Simulation summary

EtOH adsorbed on amorphous SiO2 with 2.1 OSiMe3 and 2.1 OH per nm², coverage 0.69 per nm², intact / r2SCAN+rVV10 (remark: distant slab atoms move, so it may depend on the cell's size; one small patch, and a learned potential made the glass; the surface is metastable, as it has a lower form) / total Bader charge summed over the adsorbate atoms, net of nuclear charge: 0.03 e / vacuum-level change caused by the adsorbate: -0.28 eV
cubic Y2O3 in Ia-3, Ca on Y's site, on the 8a site with 6 O neighbours at a mean 2.28 Å / r2SCAN with HSE06 band edges + a polaron self-interaction correction (remark: this method missed its lab check on levels) / 0–0 transition energy for electron capture starting from charge state 0: 4.65 eV / Franck–Condon relaxation energy on electron trapping by the 0 charge state: 1.04 eV / average phonon energy for electron capture in charge state 0: 49 meV / Huang–Rhys factor S (lower bound, electron capture, q = 0): 21.3 / classical electron capture barrier for charge state 0: 3.11 eV / emission FWHM at 300 K for electron capture in charge state 0: 0.62 eV
one Cr atom on free-standing monolayer h-BN with a six-atom hole (one ring) whose 6 rim atoms each carry one H, at the transition state for passing through / r2SCAN+rVV10 / normal distance to the central plane of the 2D layer: 0.39 angstrom / Bader charge on the Cr atom: 0.63 e / atomic moment of chromium by Hirshfeld analysis: 4.72 μB / total magnetization: 6 μB / nearest-neighbour Cr–H distance: 1.81 angstrom / nearest-neighbour Cr–N distance: 2.30 angstrom
am-Al2O3 with a surface OH concentration of 7.2 per nm², Si atom (bonded to N and 3 C) of intact adsorbed SiMe3(NMe2), coverage 0.90 per nm² / r2SCAN on r2SCAN+rVV10 geometries (remark: one small patch, and a learned potential made the glass; the surface is metastable, as it has a lower form) / net Bader charge of the silicon atom in the ground state: 2.84 e / Bader charge on Si in the core-hole state, including the charge of the hole: 1.97 e / extra electrons in the adsorbate's Bader volumes with the core hole relative to the ground state (overestimate of charge transfer): 0.09